First-principles data

a Ca₂PtN₂(0 1 0) slab (space group Immm, No. 71) was studied in r²SCAN, where its surface formation energy equals 1.1 J/m^2.
Within r²SCAN, an OsAl₃(1 1 1) slab (space group P4₂/mnm, No. 136) (remark: may be polar) is found to have a surface formation energy of 1.8 J/m^2.
The (111) surface of Zr4Pd2O (space group Fd-3m) was studied in PBEsol, where its surface formation energy equals 1.9 J/m^2.
The (110) surface of BiInO3 (space group Pna21) was studied in r²SCAN, where its surface formation energy equals 0.8 J/m^2.
Within r²SCAN, a LiMg₈Au₆(415̄6) slab (space group R3̄, No. 148) is found to have a surface formation energy of 0.9 J/m^2.
The (110) surface of Rh3Te2 (space group Cmcm) was studied in r2SCAN+rVV10, where its surface formation energy equals 1.0 J/m^2.
Within r2SCAN+rVV10, a Ge₃SbTe₆(0 0 1) slab (space group P2₁/m, No. 11) (remark: perhaps lowered by a distortion) is found to have a surface formation energy of 0.3 J/m^2.
The (100) surface of SrGe2O5 (space group Pbam) was studied in r²SCAN, where its surface formation energy equals 0.8 J/m^2.